{"formula": "Mn3PdP2", "sg": "Pmc21", "xc": "DFT-r2SCAN", "mean Bader basin volume V_Bader of Mn [Å³]": 11.1, "mean Bader basin volume V_Bader of Pd [Å³]": 16.4, "mean Bader basin volume V_Bader of P [Å³]": 17.5}
{"formula": "Mg4Ag5Al", "sg": "P4/mmm, no. 123", "xc": "DFT-r2SCAN", "mean Bader basin volume V_Bader of Mg [Å³]": 6.2, "mean Bader basin volume V_Bader of Ag [Å³]": 27.9, "mean Bader basin volume V_Bader of Al [Å³]": 11.3}
{"formula": "alpha-La2S3", "xc": "r²SCAN+rVV10", "mean Bader basin volume V_Bader of La [Å³]": 20.7, "mean Bader basin volume V_Bader of S [Å³]": 27.9}
{"formula": "Mg2AlB6", "sg": "Pbam", "xc": "DFT-r2SCAN", "mean Bader basin volume V_Bader of Mg [Å³]": 5.0, "mean Bader basin volume V_Bader of Al [Å³]": 4.3, "mean Bader basin volume V_Bader of B [Å³]": 11.6}